DFT results

Q: What does r2SCAN give for RbBaHf6N9 in #5?
A: The net magnetization is 0.0 μ_B/atom.